{"compound": "SnSb2Se2Te2", "space_group": "R3m", "system": "In substituting for Sn, 1 in 4", "method": "r²SCAN", "remark": "doubtful: it includes the strain energy of another functional's geometry", "energy of substitution [eV]": -0.1}
{"compound": "Ru", "system": "film, in (0001) orientation,, approximately 9 Å thick, with Rh on the outermost Ru sites", "method": "GGA-PBE", "DOS within ~0.2 eV of EF [states/eV per atom]": 1.252}
{"compound": "Ni2GeSi", "space_group": "Pmc21", "system": "(010) surface, 5.7 Å film", "method": "DFT-LDA", "remark": "doubtful: it includes the strain energy of another functional's geometry", "γ_surf [J/m2]": 2.4}
{"compound": "FeB-type ZrSi", "method": "r²SCAN+rVV10", "DOS within ~0.2 eV of EF [states/eV per atom]": 0.237}
{"compound": "orthorhombic ordered PdGe0.5Si0.5", "space_group": "No. 31", "method": "SCAN", "DOS within ~0.4 eV of EF [states/eV per atom]": 0.264}
{"compound": "trigonal PbSnSSe(11-20) surface", "space_group": "No. 156", "system": "thickness t = 4.1 Å", "method": "r²SCAN", "calculated min. direct gap [eV]": 1.982}
{"compound": "monoclinic Li3Mg2", "space_group": "No. 12", "method": "PBE+D3(BJ)", "remark": "doubtful: it includes the strain energy of another functional's geometry", "E_form [eV per atom]": 0.0}
{"compound": "trigonal WMoSeS3", "space_group": "No. 156", "method": "PBE+D3(BJ)", "V/N [Å^3/atom]": 18}
{"compound": "hexagonal Hf5ZrN6", "space_group": "No. 187", "system": "v_N^{0} center (site 2 of 3), relative to the pure elements, supercell of 48 atoms", "method": "GGA-PBE", "remark": "doubtful", "ΔEf [eV]": 3.4}
{"compound": "hexagonal ZrCo3B2", "space_group": "No. 191", "method": "GGA-PBEsol", "DOS within ~0.4 eV of EF [states/eV per atom]": 0.568}
{"compound": "monoclinic Ba2ZnO3(001) surface", "space_group": "No. 15", "system": "thickness t = 18.7 Å", "method": "rigid-ion Morse (force field)", "γ_surf [J/m2]": 0.9}
{"compound": "rhombohedral ordered Mg0.4Zn0.6O", "space_group": "No. 160", "system": "Mg_Zn^{0} center (site 1 of 3), cell size N_atoms = 30", "method": "GGA-PBE", "avg. 1NN radial relaxation around the defect (+ outward, − inward) [Å]": -0.020, "maximum host-atom displacement [Å]": 0.037}
{"compound": "cubic NaO3Br(001) surface", "space_group": "No. 198", "system": "thickness t = 6.7 Å", "method": "r²SCAN", "slab thickness between the outermost nuclei [Å]": 6.023}
{"compound": "rhombohedral TiVC2(11-20) surface", "space_group": "No. 166", "system": "thickness t = 7.5 Å", "method": "GGA-PBE", "vacuum work function [eV]": 4.1}
{"compound": "rhombohedral GeSb2Te4", "space_group": "No. 166", "system": "Al_Ge center, site fraction 1/4", "method": "GGA-PBE", "remark": "doubtful: it includes the strain energy of another functional's geometry", "energy of substitution [eV]": -0.8}
{"compound": "cubic Na3SbS4", "space_group": "No. 217", "method": "r²SCAN", "E_form [eV per atom]": -0.9}
{"compound": "rhombohedral Sn3PbC2Ge2", "space_group": "No. 160", "method": "GGA-PBEsol", "E_form [eV per atom]": 0.7}
{"compound": "CrTaO4", "space_group": "I41md", "system": "(110) surface, 9.3 Å film", "method": "GGA-PBE", "magnetic moment per atom [Bohr magnetons per atom]": 0.5}
{"compound": "trigonal FeMo2(11-20) surface", "space_group": "No. 164", "system": "thickness t = 6.5 Å", "method": "GGA-PBEsol", "mean nearest-neighbour distance [Å]": 2.576, "slab thickness between the outermost nuclei [Å]": 4.272, "smallest interatomic separation [Å]": 2.576}
{"compound": "orthorhombic SiS2", "space_group": "Ibam", "system": "P substituting for S, 1 in 24", "method": "PBE+D3(BJ)", "energy of substitution [eV]": 2.3}
{"compound": "trigonal WSSe", "space_group": "No. 164", "system": "atomically thin sheet, 1L", "method": "r²SCAN+D3(BJ)", "remark": "doubtful", "mh* (harmonic average over directions) [m_e]": 0.438}
{"compound": "alpha-NaS(10-10) surface", "space_group": "No. 189", "system": "thickness t = 17.7 Å", "method": "HSE06@PBE", "calculated electronic band gap [eV]": 1.5}
{"compound": "stishovite (SiO2)", "system": "O_i^{0} center, 48-atom supercell, O-rich conditions", "method": "PBE+D3", "remark": "doubtful: it includes the strain energy of another functional's geometry", "ΔEf [eV]": 5.8}
{"compound": "TaMo3Se8", "system": "sheet", "method": "r²SCAN+SOC", "vacuum work function [eV]": 5.4}
{"compound": "trigonal CoPdNi(11-20) surface", "space_group": "No. 156", "system": "thickness t = 3.9 Å", "method": "PET-OMat-S (machine-learned potential)", "γ_surf [J/m2]": 1.9}
{"compound": "tetragonal KNaLi2Se2", "space_group": "No. 99", "system": "Br_Se center (site 1 of 2), site fraction 1/8", "method": "GGA-PBE", "remark": "doubtful", "net spin magnetic moment per cell [Bohr magnetons]": 0.110, "maximum site-projected spin moment [Bohr magnetons]": 0.005}
{"compound": "monoclinic WMoS2Se2", "space_group": "No. 8", "system": "atomically thin sheet, layer count 2", "method": "DFT-LDA", "remark": "doubtful", "E_vac − E_CBM [eV]": 4.2}
{"compound": "LiBSe2", "space_group": "P3m1", "system": "(11-20) surface, 7.0 Å film", "method": "HSE06@PBE", "calculated electronic band gap [eV]": 2.3}
{"compound": "wurtzite AlSb(10-10) surface", "space_group": "No. 186", "system": "thickness t = 15.2 Å", "method": "GGA-PBE", "valence band maximum below the vacuum level [eV]": 4.8, "lab value": "AlSb (F-43m): ionisation energy = 5.2 eV"}
{"compound": "AsPS3", "space_group": "P21/c", "system": "neutral S vacancy (site 3 of 3), 40-atom cell", "method": "r²SCAN+rVV10", "calculated largest gap near EF [eV]": 1.641, "calculated gap between the highest occupied and lowest unoccupied levels [eV]": 1.641}
{"compound": "Sc3InN4", "space_group": "I4/mmm", "system": "neutral Sc-on-In antisite, 32-atom cell", "method": "GGA-PBEsol", "avg. 1NN radial relaxation around the defect (+ outward, − inward) [Å]": -0.058, "maximum host-atom displacement [Å]": 0.061}
{"compound": "ScSb3SeTe5", "system": "sheet", "method": "HSE", "remark": "doubtful", "valence band maximum below the vacuum level [eV]": 5.1}